2H-AlN, Ag_Al, charge -1, spin 1/2, about C3v symmetry, nucleus: N with 4 Al at 1.91 Å, 5.19 Å from the atom with the most spin; DFT-HSE06; a_iso(¹⁴N) 6.28 MHz; ¹⁴N dipolar HFCC A_dip (A∥ = A_iso + 2A_dip) 1.39 MHz; ¹⁴N nuclear quadrupole coupling constant 0.19 MHz; asymmetry parameter η 0.00; Voronoi spin population of the atom 0.027 electrons; l = 0 projected spin population in the atom's PAW sphere 0.002 electrons
wurtzite GaN [P63mc], As_N-Mn_Ga, charge 0, spin 2, about C3v symmetry, nucleus: N with 4 Ga at 1.99 to 2.01 Å, 2.54 Å from the atom with the most spin; r2SCAN on HSE06 geometries (remark: in a test radical the isotropic part was over 25% off the all-electron value); a_iso(¹⁴N) 1.67 MHz; ¹⁴N dipolar HFCC A_dip (A∥ = A_iso + 2A_dip) 0.20 MHz